Calculated properties

formula & case & method & remark & harmonic wavenumber (intensity-weighted mean) [cm-1] \\
\hline
α-cristobalite SiO2(101) surface with 4.9 single silanol groups per nm² & band of the O-H stretch of OH bonded to Si (mixed with the O-H stretch of OH bonded to B and Hf; 2 modes per cell) at the reacting site after the step B-O-H* + HfCl4 → B-O-HfCl3* + HCl (earlier: BCl3 binds at O-H and loses Cl as HCl, then H2O replaces the grafted group's Cl with OH, releasing HCl (twice)), cell area 1.6 nm² & rev-vdW-DF2 & such values missed their lab check in r2SCAN+rVV10; the product may have lower forms & 3630 \\